With rSCAN, we obtain for Cr3Ga (Pm-3n) a density of states within about 0.4 eV of the Fermi energy of 0.638 states/eV per atom. With r²SCAN+rVV10, we obtain for bcc niobium (remark: doubtful) a density of states within about 0.4 eV of the Fermi energy of 1.359 states/eV per atom. With PBE+D3(BJ), we obtain for Ta substituting for Nb (next to 3 S and 3 Se) in NbMoSSe3 (P3m1) (25% Ta) a density of states within about 0.4 eV of the Fermi energy of 0.370 states/eV per atom. With SCAN, we obtain for substitutional C on the N site (CN) (site 1 of 3) in Zr5HfN6 (P-6m2) (16.7% C) a density of states within about 0.4 eV of the Fermi energy of 0.244 states/eV per atom. Calculations on substitutional S on the N site (SN) (site 1 of 8) in MoWN2 (P3m1) (4.17% S) with rev-vdW-DF2 yield a density of states within about 0.4 eV of the Fermi energy of 0.414 states/eV per atom. With r²SCAN+rVV10, we obtain for substitutional In on the Sn site (InSn) (next to 3 S and 3 Se) in Sn2S2SeTe (P3m1) (1 in 8) a density of states within about 0.4 eV of the Fermi energy of 0.226 states/eV per atom. Calculations on Sn2Ag3Li3 (Pmm2) (under -1% of biaxial strain in the (001) plane (on the ordered crystal's own axes)) with LDA yield a density of states within about 0.4 eV of the Fermi energy of 0.268 states/eV per atom. Calculations on the neutral Si vacancy (VSi) (site 3 of 8) in GeSi8C3 (P3m1) (36-atom cell) with PBE yield a density of states within about 0.4 eV of the Fermi energy of 0.184 states/eV per atom. With r²SCAN+SOC, we obtain for the neutral Ti vacancy (VTi) (site 1 of 7) in Ti7HfSi8 (Pm) (32-atom cell) a density of states within about 0.4 eV of the Fermi energy of 0.444 states/eV per atom. With PBEsol+SOC, we obtain for TaTiSiGe (Pmm2) a density of states within about 0.4 eV of the Fermi energy of 0.524 states/eV per atom. With PBEsol, we obtain for a substitutional Sc impurity (ScLi) in lithium (P-3m1) (1 in 72) a density of states within about 0.4 eV of the Fermi energy of 0.503 states/eV per atom. With r²SCAN+rVV10, we obtain for Sn2Cd2PbS5 (I4/mmm) a density of states within about 0.4 eV of the Fermi energy of 0.049 states/eV per atom.